[GGA-PBE] FeRuCo2Ni2 (Pm), 1 + 1 superlattice: average distance from Fe to its 12 nearest neighbors = 2.547 angstrom, average distance from Ru to its 12 nearest neighbors = 2.552 angstrom